{"compound": "LaMg16Al12", "space_group": "No. 217", "method": "r2SCAN meta-GGA", "mean Bader basin volume (La) [Å³]": 23.2, "mean Bader basin volume (Mg) [Å³]": 8.4, "mean Bader basin volume (Al) [Å³]": 35.5}
{"compound": "ordered CaMg0.5Zn1.5Au2", "space_group": "No. 115", "method": "r2SCAN meta-GGA", "unscreened plasma energy of free electrons [eV]": 5.39, "least unscreened plasma energy over polarisations [eV]": 4.77, "lowest plasmon [eV]": 8.26, "plasmonic quality −ε1/ε2 at 633 nm": 1.7, "sunlight absorbed by an opaque piece [%]": 21, "daylight through a 10 nm film [%]": 36}